| Crystal | Space group | Functional | Result |
|---|---|---|---|
| PbAmI₄ | C2/m | r2SCAN+rVV10 | mean Bader atomic volume of lead 26.8 Å³; mean Bader atomic volume of americium 25.2 Å³; mean Bader atomic volume of iodine 50.4 Å³ |
| RbNaAs2O6 | C2/c | r²SCAN | Na quadrupolar coupling magnitude 6.22 MHz; highest pure quadrupole resonance frequency of sodium 3.14 MHz; main component Vzz of the EFG tensor at As -20.3 ×10²¹ V/m²; As-site field-gradient asymmetry parameter 0.51; As quadrupolar coupling magnitude 153 MHz; highest pure quadrupole resonance frequency of arsenic 79.8 MHz |
| LaAu₆Al₄ | P6̄m2 | r²SCAN | electron occupation of the 3p subshell per aluminum atom 2.4; centroid of the occupied Al 3p PDOS (EF = 0) -3.98 eV |
| Ra₄ScWReO₁₂ | R3m | r²SCAN | valence-band hole effective mass within the ab plane 3.7 m₀; m*h,∥c 41 m₀ |
| ZnIn₂Sn | P4/mmm | r²SCAN | product of resistivity and electron mean free path along the least favourable axis 9.09 ×10⁻¹⁶ Ω m² |
| CsTlTiI₆ | P312 | r2SCAN+rVV10 | formation energy from the elements -1.0 eV atom⁻¹ |
| LiCa₄B₃N₆ | Im3̄m | r²SCAN | stiffness matrix element C11 176 GPa; stiffness matrix element C12 49.5 GPa; stiffness matrix element C44 46.5 GPa |
| NiPt₃Ge | Pnma | r²SCAN | formation energy from the elements -0.2 eV atom⁻¹ |
| HfTaIr₂ | P4/mmm | r²SCAN | mean Bader atomic volume of hafnium 12.4 Å³; mean Bader atomic volume of tantalum 12.7 Å³; mean Bader atomic volume of iridium 20.5 Å³ |
| Ba₃Pd₇Cu₂ | R3̄m | r²SCAN | CIELAB lightness L* 78; a* value 0.00; CIELAB b* (+ yellow, − blue) 0.00; C*ab 0.00 |
| Cs₂PoSe | Pnma | r2SCAN+rVV10 | mean atoms-in-molecules (AIM) charge on Cs 0.74 e; mean atoms-in-molecules (AIM) charge on Po -0.46 e; mean atoms-in-molecules (AIM) charge on Se -1.03 e |
| MnNi₆In | P4/mmm | r²SCAN | bare Drude plasma energy 5.36 eV; smallest eigenvalue of the unscreened plasma frequency tensor 5.19 eV; first (lowest) plasmon energy 11.59 eV; plasmonic quality factor −ε1/ε2 at 633 nm 0.37; solar absorptance αs (opaque) 35 %; light transmittance τv of a 10 nm layer 20 % |
| DyIrGe | Pnma | r²SCAN | electron occupation of the 4p subshell per germanium atom 2.9; centroid of the occupied Ge 4p PDOS (EF = 0) -3.63 eV |
| Na₂RaCl₄ | Cmcm | HSE | theoretical energy band gap 6.3 eV |
| TiFeRuSn | F4̄3m | r²SCAN | electron occupation of the 3d subshell per titanium atom 2.8; titanium 3d band centre (filled states only, valence band top at zero) -2.62 eV; electron occupation of the 3d subshell per iron atom 7.0; iron 3d band centre (filled states only, valence band top at zero) -1.91 eV; electron occupation of the 4d subshell per ruthenium atom 7.6; ruthenium 4d band centre (filled states only, valence band top at zero) -2.99 eV |
| Sr₂Pd₂In | Fdd2 | r²SCAN | bare Drude plasma energy 2.27 eV; smallest eigenvalue of the unscreened plasma frequency tensor 1.73 eV; first (lowest) plasmon energy 6.96 eV; plasmonic quality factor −ε1/ε2 at 633 nm 0.66; solar absorptance αs (opaque) 39 %; light transmittance τv of a 10 nm layer 41 % |
| Sc₅Ru₄Hg | P4/mmm | r²SCAN | interband imaginary permittivity ε″ at 0.5 eV 74; interband imaginary permittivity ε″ at 0.75 eV 21; interband imaginary permittivity ε″ at 1 eV 11; interband imaginary permittivity ε″ at 1.25 eV 8.0; interband imaginary permittivity ε″ at 1.5 eV 9.0; interband imaginary permittivity ε″ at 2 eV 12 |
| Ba₃LaSe₄ | Cmmm | r2SCAN+rVV10 | product of resistivity and electron mean free path along the least favourable axis 40.6 ×10⁻¹⁶ Ω m² |
| SnN₂I₂ | C2/m | r2SCAN+rVV10 | electron occupation of the 5s subshell per tin atom 2.0; tin 5s band centre (filled states only, valence band top at zero) -5.28 eV; electron occupation of the 5p subshell per tin atom 1.4; tin 5p band centre (filled states only, valence band top at zero) -2.81 eV; electron occupation of the 2p subshell per nitrogen atom 3.0; nitrogen 2p band centre (filled states only, valence band top at zero) -5.93 eV |
| francisite-type BiCu₃O₂(SeO₃)₂I | - | r2SCAN+rVV10 | in-plane hole effective mass 1.1 m₀; mh* (DOS) 3.9 m₀; valence band effective density of states Nv at 300 K 2e+20 cm^-3; splitting between the top valence band and the next same-spin band 0.00 eV; energy separation between the spin-up and spin-down valence-band maxima 0.10 eV |
| Hf4GeAs7 | Pm | r²SCAN | minimum germanium–arsenic bond distance d_min 2.55 Å; shortest As–As distance 2.57 Å; minimum hafnium–arsenic bond distance d_min 2.75 Å; minimum hafnium–germanium bond distance d_min 2.76 Å |
| C4H4BrCsN2O3 | P21/c | r2SCAN+rVV10 shifted to the HSE06 gap | optical absorption edge at 1 μm⁻¹ (direct transitions only) 4.49 eV; theoretical blueshift of the absorption onset from the bandgap 0.08 eV; optical absorption edge at 10 μm⁻¹ (direct transitions only) 6.07 eV; direct absorption coefficient at 589 nm 0.00 per μm; ideal PCE at 0.5 μm absorber thickness (direct transitions only) 0.0 % |
| Pt2ZnIn2 | Immm | r²SCAN | plasma frequency 6.88 eV; root mean square (RMS) electron velocity on the Fermi surface 10.5 ×10⁵ m/s; bulk resistivity × electron mean free path 11.5 ×10⁻¹⁶ Ω m²; lowest plasma frequency ωp 5.17 eV; maximum plasma frequency 7.78 eV; best-axis ρλ 8.82 ×10⁻¹⁶ Ω m² |
| Rb₂KRhH₆ | Fm3̄m | r²SCAN | incompressibility 26 GPa |